Computed values

We ran PBEsol+SOC on Mg₂Al₂MnS₆ (#12) and found that its maximum atom-resolved spin moment is 4.256 μ_B and its magnitude of the largest atomic orbital magnetic moment is 0.004 μ_B.
We ran DFT (PBEsol) on Ta₂Co₂Al (#127) (-1.5% biaxial strain in the (001) plane) and found that its average volume per atom is 13.9 Å³ per atom.